Simulation summary

Sr2RuGa (space group R3m)
functional: WC+SOC
electronic density of states near the Fermi level (within about 0.2 eV): 0.838 states/eV per atom